Q: What does a collision-limit estimate on r2SCAN-D4//PBE0-D3(BJ) with Lindemann falloff give for the gas-phase reaction CH3NNH → CH3 + NHN (remark: not checked against measurements)?
A: The log10 of an upper bound on the rate constant in s⁻¹ at 300 °C, in 100 Pa of N2 is -3.5.

Task: estimate the rev-vdW-DF2 on r2SCAN+rVV10 geometries result for one Re atom on free-standing pristine monolayer 1T-PtS2 (remark: the same calculation in r2SCAN+rVV10 missed its lab check; may not be converged; a second code binds it more weakly).
Answer: maximum binding energy over all sites, relative to the free atom (positive = bound) 5.26 eV and energy at the penetration transition state, referenced to the free atom -3.66 eV

Q: What does HSE06 give for interstitial C in β-Si3N4 (P63/m) (net spin 1 μB at charge +1 and 2 μB at charge 0, in a metastable form at charge +1) (remark: such energies were too low in their lab check)?
A: The vertical PL energy, conduction band electron captured by the defect at q = +1 is 1.96 eV and the vertical optical transition energy for hole ionization at q = +1 is 3.80 eV.

Task: estimate the RPBE result for the C11b MoSi2(110) / 1 atomic plane of rock-salt TiN(001) / C11b MoSi2(110) junction (layers named in order from the bottom, domain matching 6:12:6 in surface cells, strain within 2.5%, close-packed rows offset in azimuth by 3° then 3° relative to the preceding layer) (remark: the same calculation in r2SCAN missed its lab check; an idealized interface; a layer is distorted or partly rebuilt).
Answer: work of adhesion between the TiN and the upper MoSi2 1.38 J/m2

Q: What does LAK on r2SCAN geometries give for an O atom (bonded to 3 Ga; to 4 Ga without the defect; 1.69 Å from the defect) at an O vacancy (charge +2; the missing O was bonded to 3 Ga; nearest metals Ga at 1.7 Å, Ga at 2.0 Å, Ga at 2.0 Å, Ga at 3.0 Å and Ga at 3.5 Å) in amorphous Ga2O3 (remark: such values missed their lab check; a learned potential made the glass; includes a lasting rearrangement of the glass)?
A: The C_Q (e²qQ/h) of ¹⁷O is 5.46 MHz.

Q: What does HSE06 on r2SCAN geometries give for an O atom (neighbours In at 2.05 Å (which has 3 O), In at 2.14 Å (5 O), In at 2.18 Å (6 O); 3.24 Å from the defect) at an O vacancy (charge +1; the missing O was bonded to 2 In and 2 Zn; nearest metals In at 1.9 Å, Zn at 2.1 Å, In at 2.4 Å, Zn at 2.5 Å and Zn at 3.5 Å) in amorphous In-Ga-Zn-O (In:Ga:Zn = 2:1:3) (remark: a learned potential made the glass; this form is never the stable one in HSE06)?
A: The site-projected s spin magnetisation (PAW sphere) is 0.005 electrons and the on-site p spin magnetisation within the PAW radius is 0.056 electrons.

Task: estimate the r2SCAN result for a Zn atom (bonded to 3 O and 1 H; to 4 O without the defect; 1.92 Å from the defect) at an O vacancy holding two H (charge +2; as one H on metal and a hydroxyl; the missing O was bonded to 1 In, 1 Ga and 2 Zn; nearest metals Zn at 1.7 Å, Ga at 2.0 Å, Zn at 2.1 Å, In at 3.0 Å and Ga at 3.4 Å) in amorphous In-Ga-Zn-O (In:Ga:Zn = 3:1:2) (remark: not checked against measurements; a learned potential made the glass; includes a lasting rearrangement of the glass; without the cell's charged background, about 0.2 eV higher per unit of positive charge; with the core hole its sign may differ).
Answer: initial-state chemical shift of the Zn 1s binding energy from its mean in the defect-free film 0.59 eV and initial-state ΔBE(Zn 1s) vs. the same atom without the defect 0.33 eV

Q: What does r2SCAN give for an O atom (bonded to 2 In and 2 Zn; 3.00 Å from the defect) at interstitial H (charge -1; as H on metal; nearest metals Zn at 1.6 Å, Zn at 2.6 Å, Ga at 2.7 Å, Zn at 3.1 Å and In at 3.1 Å) in amorphous InGaZnO4 of low density (5.24 g/cm³) (remark: not checked against measurements; a learned potential made the glass; usually not the lowest form at this charge; without the cell's charged background, about 0.2 eV higher per unit of positive charge; with the core hole its sign may differ)?
A: The initial-state chemical shift of the O 1s binding energy from its mean in the defect-free film is -0.12 eV and the initial-state ΔBE(O 1s) vs. the same atom without the defect is -0.30 eV.

Task: estimate the r2SCAN result for W (Im-3m) (in shear on (001) along [100], other stresses relaxed).
Answer: true stress in shear at 21% strain 28.7 GPa, true stress in shear at 23.7% strain 30.1 GPa, true stress in shear at 24.5% strain 30.3 GPa, true stress in shear at 25.4% strain 29.9 GPa, true stress in shear at 26.2% strain 27.1 GPa and true stress in shear at 28% strain 11.9 GPa

Q: What does r2SCAN ΔSCF give for a Ga substitutional on Si in 4H-SiC (4H polytype, charge -1, on the Si site with 4 C at 1.89 to 1.90 Å, atom: Si with 4 C at 1.84 to 1.90 Å, 3.1 Å from the defect) (remark: such values missed their lab check; the frozen core may make Si's shifts 10 to 20% too large)?
A: The Si 2p core-level shift relative to the same site in the perfect crystal is -0.51 eV, the Si 2p core-level binding energy shift relative to the average over Si sites in the perfect crystal is -0.50 eV, the Si 2p BE shift due to initial-state effects, relative to the same lattice site in the pristine bulk is -0.52 eV and the final-state contribution to the Si 2p core-level shift relative to the same site in the perfect crystal is 0.01 eV.

Task: estimate the DD-RSH-CAM result for interstitial W in zinc-blende GaSb (F-43m) (remark: an unsure finite-size correction; a lower state may be missing; spin-orbit coupling matters here, and is left out; less sure for a partly filled d or f shell; a charge may not be stable; this method missed its lab check).
Answer: E(2+/1+) - E_VBM 0.10 eV and E_CBM - E(2+/1+) 0.92 eV

Task: estimate the RPBE ΔSCF on r2SCAN+rVV10 geometries result for an O atom (in Cl3MoO; bonded to Mo, and to Si of the surface) of reacted MoOCl4 (split into Cl3MoO (on Ni and Si) and Cl (on Si)) on bare (010) surface of NiSi (space group Pnma, b < a and b < c) (0.89 nm⁻² coverage) (remark: its lab check passed, but had no case like this; the thin slab distorts; the surface is metastable, as it has a lower form; other products may be lower).
Answer: O 1s core-level binding energy relative to E_F (calibrated against one experimental peak) 530.39 eV